Computed values

* Cu4In3AlSe8 (P1), valence-band holes: HSE06 with spin–orbit coupling highest power factor over relaxation time (300 K) 8.1 ×10¹⁰ W/(m K² s), highest power factor over relaxation time (600 K) 25 ×10¹⁰ W/(m K² s), highest power factor over relaxation time (900 K) 43 ×10¹⁰ W/(m K² s)
* La3RhO6 (R-3), valence-band holes: r2SCAN with spin–orbit coupling (remark: The undoped crystal's own electrons and holes change the coefficient by 10 μV/K or more up to 10¹⁸ per cm³ at 900 K, and the second set's often at heavier doping and lower temperature too. Those values hang on the gap, and on giving electrons and holes the same relaxation time. r2SCAN usually makes a gap too narrow. HSE06 gives these bands a gap of 3.23 eV; The holes are so heavy that they may hop rather than move in bands, which the calculation assumes) highest power factor over relaxation time (300 K) 1.4 ×10¹⁰ W/(m K² s), highest power factor over relaxation time (600 K) 1.1 ×10¹⁰ W/(m K² s), highest power factor over relaxation time (900 K) 1.3 ×10¹⁰ W/(m K² s)
* CdZnO2 (Pna21), valence-band holes: r2SCAN with spin–orbit coupling (remark: The undoped crystal's own electrons and holes change the coefficient by 10 μV/K or more up to 10¹⁹ per cm³ at 600 K and up to 10²⁰ at 900 K, and the second set's often at heavier doping and lower temperature too. Those values, of which some even have their sign reversed, hang on the gap, and on giving electrons and holes the same relaxation time. r2SCAN usually makes a gap too narrow. HSE06 gives these bands a gap of 1.59 eV) highest power factor over relaxation time (300 K) 12 ×10¹⁰ W/(m K² s), highest power factor over relaxation time (600 K) 34 ×10¹⁰ W/(m K² s), highest power factor over relaxation time (900 K) 51 ×10¹⁰ W/(m K² s)
* B2 RhGa (Pm-3m), electrons: r2SCAN with spin–orbit coupling (remark: The undoped crystal's own electrons and holes change the coefficient by 10 μV/K or more up to 10²¹ per cm³ at 300 K, up to 10²¹ at 600 K and up to 10²¹ at 900 K, and the second set's often at heavier doping and lower temperature too. Those values hang on the overlap, and on giving electrons and holes the same relaxation time. HSE06 gives these bands no gap) highest power factor over relaxation time (300 K) 1.2 ×10¹⁰ W/(m K² s), highest power factor over relaxation time (600 K) 6.0 ×10¹⁰ W/(m K² s), highest power factor over relaxation time (900 K) 14 ×10¹⁰ W/(m K² s)